DFT results

[r2SCAN+rVV10] amorphous SiO2 with 4.1 OH per nm², reaction O-H* + SiMe3(OEt) → O-SiMe3* + EtOH (first ligand exchange), 1.45 nm² cell (remark: one patch of a glass that a learned potential made): bond distance of the new Si-O bond in the product state = 1.68 Å